DFT results

Within ωB97M-V/C-PCM//B3LYP-D4, Si–O bond cleavage in Si(OH)F₂-OH via acid hydrolysis with H₃O⁺ in water (3 further explicit waters, etchant at 1 mol/L, associative path) (remark: this method missed its lab check; probably too high, as the hydronium must stay beside the bond) is found to have a maximum Gibbs energy rise from the reactants or any minimum to a later transition state at 25 °C of 65.3 kJ mol⁻¹ and a per-bond log10 TST rate (rate in s⁻¹) for 1 M etchant at T = 25 °C of 1.4.

the aqueous cleavage of the Si-Cl bond of Si(OSiH3)(OH)2-Cl (a cluster model of SiO2 with leftover Cl) by HF (3 further explicit waters, etchant at 1 mol/L, an alternative to the lowest path found, direct path with no adduct) was studied in PBE0-D3(BJ)/SMD//B3LYP-D4 (remark: this method missed its lab check), where its maximum Gibbs energy rise from the reactants or any minimum to a later transition state at 25 °C equals 49.7 kJ mol⁻¹.

Within PBE0-D3(BJ)/SMD//B3LYP-D4, the aqueous cleavage of the Ge-H bond of Ge(GeH3)2(OH)-H (a cluster model of germanium) by water (3 further explicit waters, in pure water, direct path with no adduct) (remark: this method missed its lab check; ωB97M-V's barriers for Ge and SiGe are far above those from measured etch rates) is found to have a maximum Gibbs energy rise from the reactants or any minimum to a later transition state at 25 °C of 147.9 kJ mol⁻¹ and a log10 of the reaction rate per bond in 1/s from the Eyring equation for pure water at 25 °C of -13.1.

Within r2SCAN-D4/SMD//B3LYP-D4, the Si-H cleavage reaction between the HF₂⁻ anion and SiGe in aqueous media (cluster model: Si(GeH₃)₂(OH)-H) (3 further explicit waters, etchant at 1 mol/L, associative path) (remark: this method missed its lab check) is found to have a maximum Gibbs energy rise from the reactants or any minimum to a later transition state at 25 °C of 47.2 kJ mol⁻¹ and a per-bond log10 TST rate (rate in s⁻¹) for 1 M etchant at T = 25 °C of 4.5.

Within ωB97M-V/SMD//B3LYP-D4, the wet-etch step in which liquid water breaks the Si-H bond of the silicon model cluster SiH(SiH₃)₂-H (3 further explicit waters, in pure water, an alternative to the lowest path found, direct path with no adduct) (remark: this method missed its lab check) is found to have a maximum Gibbs energy rise from the reactants or any minimum to a later transition state at 25 °C of 128.9 kJ mol⁻¹.

Within PBE0-D3(BJ)/SMD//B3LYP-D4, the aqueous cleavage of the Si-Ge bond of SiH(GeH3)(SiH3)-GeH3 (a cluster model of SiGe) by F⁻ (3 further explicit waters, etchant at 1 mol/L, an alternative to the lowest path found, associative path) (remark: this method missed its lab check; rough, as a constrained structure stands in for a saddle; ωB97M-V's barriers for Ge and SiGe are far above those from measured etch rates) is found to have a maximum Gibbs energy rise from the reactants or any minimum to a later transition state at 25 °C of 106.8 kJ mol⁻¹.

Within LC-ωPBE-D3(BJ)/SMD//B3LYP-D4, H₂SO₄-mediated W–O bond scission in the WO₃ model cluster WO₂(OH)-OWO₂OH in water (3 further explicit waters, etchant at 1 mol/L, its parts already together, a path on which the metal first binds the new group) (remark: this method missed its lab check; a lower path may exist; the metal has fewer neighbors than in many solids, so may react far more easily than its film; the metal may hold too few waters; ωB97M-V's barriers on metals are below measured ones; forms with a further bridge, which can be much lower, were left out) is found to have a maximum Gibbs energy rise from the reactants or any minimum to a later transition state at 25 °C of 49.9 kJ mol⁻¹ and a common logarithm of the transition-state theory (TST) rate per bond per second with 1 molar pre-associated etchant at 25 °C of 4.1.

the aqueous reaction of HF with SiF₃–NH₂ (a molecular model of silicon nitride) to cleave the Si–N linkage (3 further explicit waters, etchant at 1 mol/L, associative path) was studied in PBE0-D3(BJ)/SMD//B3LYP-D4 (remark: this method missed its lab check; ωB97M-V's Si-N barriers are far below those from measured etch rates), where its maximum Gibbs energy rise from the reactants or any minimum to a later transition state at 25 °C equals 71.6 kJ mol⁻¹ and its per-bond log10 TST rate (rate in s⁻¹) for 1 M etchant at T = 25 °C equals 0.3.

Within ωB97M-V/SMD//B3LYP-D4, the OH⁻-induced splitting of the Si–Si linkage in SiH(SiH₃)₂-SiH₃ (a molecular model of silicon) in water with N(CH₃)₄⁺ present (3 further explicit waters, etchant at 1 mol/L, its parts already together, associative path) (remark: this method missed its lab check) is found to have a maximum Gibbs energy rise from the reactants or any minimum to a later transition state at 25 °C of 52.0 kJ mol⁻¹ and a common logarithm of the transition-state theory (TST) rate per bond per second with 1 molar pre-associated etchant at 25 °C of 3.7.

hydrolytic cleavage of the zirconium–oxygen bond of the ZrO₂ model compound Zr(OH)₃-OZr(OH)₃ by H₃O⁺ in aqueous acid (3 further explicit waters, etchant at 1 mol/L, hydrolysis) was studied in PBE0-D3(BJ)/SMD//B3LYP-D4 (remark: this method missed its lab check; the metal has fewer neighbors than in many solids, so may react far more easily than its film; the metal may hold too few waters; ωB97M-V's barriers on metals are below measured ones; forms with a further bridge, which can be much lower, were left out), where its maximum Gibbs energy rise from the reactants or any minimum to a later transition state at 25 °C equals 45.8 kJ mol⁻¹ and its per-bond log10 TST rate (rate in s⁻¹) for 1 M etchant at T = 25 °C equals 4.8.

Within PBE0-D3(BJ)/SMD//B3LYP-D4, the aqueous cleavage of the B-F bond of [B(OH)3-F]⁻ by water (3 further explicit waters, in pure water, dissociative path) (remark: this method missed its lab check) is found to have a maximum Gibbs energy rise from the reactants or any minimum to a later transition state at 25 °C of 40.8 kJ mol⁻¹ and a log10 of the reaction rate per bond in 1/s from the Eyring equation for pure water at 25 °C of 5.6.

the splitting of the germanium model compound GeH(GeH₃)F-GeH₃ at the Ge-Ge bond by the OH⁻ anion in water (3 further explicit waters, etchant at 1 mol/L, associative path) was studied in ωB97M-V/SMD//B3LYP-D4 (remark: this method missed its lab check; ωB97M-V's barriers for Ge and SiGe are far above those from measured etch rates), where its maximum Gibbs energy rise from the reactants or any minimum to a later transition state at 25 °C equals 86.1 kJ mol⁻¹, its per-bond log10 TST rate (rate in s⁻¹) for 1 M etchant at T = 25 °C equals -2.3 and its log_10 of the second-order transition-state theory rate constant per bond in M⁻¹ s⁻¹ (25 °C, dilute limit) equals -1.6.

Within PBE0-D3(BJ)/SMD//B3LYP-D4, the breaking of the Hf-O bond in a cluster model of HfO₂, Hf(OH)₃-OHf(OH)₃, on reaction with H₂PO₄⁻ in the aqueous phase (3 further explicit waters, etchant at 1 mol/L, a path on which the metal first binds the new group) (remark: this method missed its lab check; the metal has fewer neighbors than in many solids, so may react far more easily than its film; the metal may hold too few waters; ωB97M-V's barriers on metals are below measured ones; forms with a further bridge, which can be much lower, were left out) is found to have a maximum Gibbs energy rise from the reactants or any minimum to a later transition state at 25 °C of 65.7 kJ mol⁻¹ and a per-bond log10 TST rate (rate in s⁻¹) for 1 M etchant at T = 25 °C of 1.3.

the splitting of the Ge-Ge bond by HF under aqueous conditions in the Ge(OH)₃-GeH₃ cluster representing germanium (3 further explicit waters, etchant at 1 mol/L, an alternative to the lowest path found, associative path) was studied in LC-ωPBE-D3(BJ)/SMD//B3LYP-D4 (remark: this method missed its lab check; ωB97M-V's barriers for Ge and SiGe are far above those from measured etch rates), where its maximum Gibbs energy rise from the reactants or any minimum to a later transition state at 25 °C equals 179.1 kJ mol⁻¹.

the aqueous cleavage of the Si-N bond of Si(NH2)3-NHSi(OH)3 (a cluster model of silicon nitride) by HF (3 further explicit waters, etchant at 1 mol/L, associative path) was studied in ωB97M-V/SMD//B3LYP-D4 (remark: this method missed its lab check; probably overstates the barrier, as another protonated group would leave first; ωB97M-V's Si-N barriers are far below those from measured etch rates), where its maximum Gibbs energy rise from the reactants or any minimum to a later transition state at 25 °C equals 41.4 kJ mol⁻¹ and its per-bond log10 TST rate (rate in s⁻¹) for 1 M etchant at T = 25 °C equals 5.5.

Si-N bond breaking in silicon nitride (modeled by the cluster SiF₃-NHSiH₃) by an aqueous F⁻/NH₄⁺ etchant (3 further explicit waters, etchant at 1 mol/L, its parts already together, associative path) was studied in r2SCAN-D4/SMD//B3LYP-D4 (remark: this method missed its lab check; ωB97M-V's Si-N barriers are far below those from measured etch rates), where its maximum Gibbs energy rise from the reactants or any minimum to a later transition state at 25 °C equals 38.6 kJ mol⁻¹ and its common logarithm of the transition-state theory (TST) rate per bond per second with 1 molar pre-associated etchant at 25 °C equals 6.0.

Within r2SCAN-D4/SMD//B3LYP-D4, the aqueous reaction of HF with Si(OH)₃–NHSiF₃ (a molecular model of silicon nitride) to cleave the Si–N linkage (3 further explicit waters, etchant at 1 mol/L, associative path) (remark: this method missed its lab check; ωB97M-V's Si-N barriers are far below those from measured etch rates) is found to have a maximum Gibbs energy rise from the reactants or any minimum to a later transition state at 25 °C of 48.8 kJ mol⁻¹ and a per-bond log10 TST rate (rate in s⁻¹) for 1 M etchant at T = 25 °C of 4.2.

the aqueous cleavage of the Si-O bond of Si(OH)3-OB(OH)2 (a cluster model of borosilicate glass) by OH⁻ (3 further explicit waters, etchant at 1 mol/L, associative path) was studied in LC-ωPBE-D3(BJ)/SMD//B3LYP-D4 (remark: this method missed its lab check), where its maximum Gibbs energy rise from the reactants or any minimum to a later transition state at 25 °C equals 56.5 kJ mol⁻¹ and its per-bond log10 TST rate (rate in s⁻¹) for 1 M etchant at T = 25 °C equals 2.9.

Within ωB97M-V/SMD//B3LYP-D4, the aqueous cleavage of the Si-H bond of Si(GeH3)(SiH3)2-H (a cluster model of SiGe) by OH⁻ (3 further explicit waters, etchant at 1 mol/L, an alternative to the lowest path found, associative path) (remark: this method missed its lab check) is found to have a maximum Gibbs energy rise from the reactants or any minimum to a later transition state at 25 °C of 80.1 kJ mol⁻¹.

Within PBE0-D3(BJ)/SMD//B3LYP-D4, the aqueous cleavage of the Zn-O bond of Zn(OH)(H2O)2-OZn(OH)(H2O)2 (a cluster model of an oxide of In, Ga, Zn or Sn, such as IGZO or ITO) by OH⁻ (3 further explicit waters, etchant at 1 mol/L, hydrolysis) (remark: this method missed its lab check; the metal has fewer neighbors than in many solids, so may react far more easily than its film; the metal may hold too few waters; ωB97M-V's barriers on metals are below measured ones; forms with a further bridge, which can be much lower, were left out) is found to have a maximum Gibbs energy rise from the reactants or any minimum to a later transition state at 25 °C of 46.1 kJ mol⁻¹ and a per-bond log10 TST rate (rate in s⁻¹) for 1 M etchant at T = 25 °C of 4.7.

acid-promoted hydrolysis of the Si–C linkage in SiF₃–CH₂SiH₃ (model compound for SiC or SiCO) with aqueous H₃O⁺ (3 further explicit waters, etchant at 1 mol/L, associative path) was studied in PBE0-D3(BJ)/SMD//B3LYP-D4 (remark: this method missed its lab check; probably too high, as the hydronium must stay beside the bond), where its maximum Gibbs energy rise from the reactants or any minimum to a later transition state at 25 °C equals 179.7 kJ mol⁻¹ and its per-bond log10 TST rate (rate in s⁻¹) for 1 M etchant at T = 25 °C equals -18.7.

Within PBE0-D3(BJ)/SMD//B3LYP-D4, the wet-etch step in which aqueous F⁻ breaks the Si-Ge bond of the SiGe cluster model SiH(GeH₃)F-GeH₃ (3 further explicit waters, etchant at 1 mol/L, associative path) (remark: this method missed its lab check; ωB97M-V's barriers for Ge and SiGe are far above those from measured etch rates) is found to have a maximum Gibbs energy rise from the reactants or any minimum to a later transition state at 25 °C of 51.6 kJ mol⁻¹ and a per-bond log10 TST rate (rate in s⁻¹) for 1 M etchant at T = 25 °C of 3.8.

aqueous-phase acidic Si–F hydrolysis with H₃O⁺ in a SiH(SiH₃)₂–F cluster representing silicon after halogen etching (3 further explicit waters, etchant at 1 mol/L, an alternative to the lowest path found, direct path with no adduct) was studied in DLPNO-CCSD(T)/CBS//B3LYP-D4 plus ωB97M-V/SMD solvation (remark: this method missed its lab check; rough, as a constrained structure stands in for a saddle; probably too high, as the hydronium must stay beside the bond), where its maximum Gibbs energy rise from the reactants or any minimum to a later transition state at 25 °C equals 102.3 kJ mol⁻¹.

the aqueous-phase Si–O bond-breaking reaction between HF and Si(OH)₃-OH (1 further explicit water, etchant at 1 mol/L, associative path) was studied in DLPNO-CCSD(T)/CBS//B3LYP-D4 plus ωB97M-V/SMD solvation (remark: this method missed its lab check), where its maximum Gibbs energy rise from the reactants or any minimum to a later transition state at 25 °C equals 86.3 kJ mol⁻¹ and its per-bond log10 TST rate (rate in s⁻¹) for 1 M etchant at T = 25 °C equals -2.3.

Within ωB97M-V/C-PCM//B3LYP-D4, the wet-etch step in which aqueous F⁻ breaks the Si-O bond of the SiO₂ cluster model Si(OSiH₃)₂(OCH₃)-OSiH₃ (3 further explicit waters, etchant at 1 mol/L, associative path) (remark: this method missed its lab check) is found to have a maximum Gibbs energy rise from the reactants or any minimum to a later transition state at 25 °C of 81.2 kJ mol⁻¹ and a per-bond log10 TST rate (rate in s⁻¹) for 1 M etchant at T = 25 °C of -1.4.

Within LC-ωPBE-D3(BJ)/SMD//B3LYP-D4, the aqueous cleavage of the Si-O bond of Si(OH)3-OSO2OH (a cluster model of SiO2 in sulfuric acid) by water (helped by H3PO4) (3 further explicit waters, etchant at 1 mol/L, associative path) (remark: this method missed its lab check) is found to have a maximum Gibbs energy rise from the reactants or any minimum to a later transition state at 25 °C of 43.0 kJ mol⁻¹ and a per-bond log10 TST rate (rate in s⁻¹) for 1 M etchant at T = 25 °C of 5.3.

the aqueous cleavage of the Si-H bond of SiH(SiH3)2-H (a cluster model of silicon) by HF with H3O⁺ (3 further explicit waters, etchant at 1 mol/L, its parts already together, direct path with no adduct) was studied in LC-ωPBE-D3(BJ)/SMD//B3LYP-D4 (remark: this method missed its lab check), where its maximum Gibbs energy rise from the reactants or any minimum to a later transition state at 25 °C equals 104.8 kJ mol⁻¹ and its common logarithm of the transition-state theory (TST) rate per bond per second with 1 molar pre-associated etchant at 25 °C equals -5.6.

Within LC-ωPBE-D3(BJ)/SMD//B3LYP-D4, the splitting of the silicon model compound Si(OH)₃-SiH₂OH at the Si-Si bond by the F⁻ anion in water (3 further explicit waters, etchant at 1 mol/L, associative path) (remark: this method missed its lab check; a lower path may exist) is found to have a maximum Gibbs energy rise from the reactants or any minimum to a later transition state at 25 °C of 81.5 kJ mol⁻¹ and a per-bond log10 TST rate (rate in s⁻¹) for 1 M etchant at T = 25 °C of -1.5.

the aqueous cleavage of the Si-O bond of Si(OSiH3)(OH)2-OSiH3 (a cluster model of SiO2) by water (3 further explicit waters, in pure water, an alternative to the lowest path found, associative path) was studied in DLPNO-CCSD(T)/CBS//B3LYP-D4 plus ωB97M-V/SMD solvation (remark: this method missed its lab check), where its maximum Gibbs energy rise from the reactants or any minimum to a later transition state at 25 °C equals 107.1 kJ mol⁻¹.

the aqueous cleavage of the Ge-H bond of GeH(GeH3)2-H (a cluster model of germanium) by HF2⁻ (3 further explicit waters, etchant at 1 mol/L, direct path with no adduct) was studied in PBE0-D3(BJ)/SMD//B3LYP-D4 (remark: this method missed its lab check; ωB97M-V's barriers for Ge and SiGe are far above those from measured etch rates), where its maximum Gibbs energy rise from the reactants or any minimum to a later transition state at 25 °C equals 135.0 kJ mol⁻¹ and its per-bond log10 TST rate (rate in s⁻¹) for 1 M etchant at T = 25 °C equals -10.9.

Within ωB97M-V/SMD//B3LYP-D4, aqueous-phase Si–Si bond scission in the Si(SiH₃)(OH)₂-SiH₃ cluster model of Si through acid hydrolysis by H₃O⁺ (3 further explicit waters, etchant at 1 mol/L, direct path with no adduct) (remark: this method missed its lab check; probably too high, as the hydronium must stay beside the bond) is found to have a maximum Gibbs energy rise from the reactants or any minimum to a later transition state at 25 °C of 136.0 kJ mol⁻¹, a per-bond log10 TST rate (rate in s⁻¹) for 1 M etchant at T = 25 °C of -11.0 and a log_10 of the second-order transition-state theory rate constant per bond in M⁻¹ s⁻¹ (25 °C, dilute limit) of -11.0.

Within LC-ωPBE-D3(BJ)/SMD//B3LYP-D4, the aqueous cleavage of the Si-N bond of SiF3-NHSiH3 (a cluster model of silicon nitride) by water (helped by acetic acid) (3 further explicit waters, etchant at 1 mol/L, associative path) (remark: this method missed its lab check; ωB97M-V's Si-N barriers are far below those from measured etch rates) is found to have a maximum Gibbs energy rise from the reactants or any minimum to a later transition state at 25 °C of 27.4 kJ mol⁻¹ and a per-bond log10 TST rate (rate in s⁻¹) for 1 M etchant at T = 25 °C of 8.0.